Simulation summary

* Ru_5 on the α-cristobalite SiO₂(101) surface, surface Cl concentration 4.9 nm⁻²: r2SCAN+rVV10 (remark: this method missed its lab check; reactions weren't searched for, so a lower one may exist) energy of the surface-bond-breaking configuration relative to the lowest-energy intact configuration -2.07 eV
* a 6-atom Nb cluster on θ-TaN(0001), with a full layer of NH in the places of the next N: GGA-PBEsol (remark: an idealized termination; the same calculation in r2SCAN+rVV10 missed its lab check; reactions weren't searched for, so a lower one may exist) energy of the surface-bond-breaking configuration relative to the lowest-energy intact configuration -11.38 eV
* Cu_6/H:Si(100)-(2×1), each dimer atom singly H-capped: r2SCAN+rVV10 (remark: this method missed its lab check; reactions weren't searched for, so a lower one may exist) energy of the surface-bond-breaking configuration relative to the lowest-energy intact configuration -2.06 eV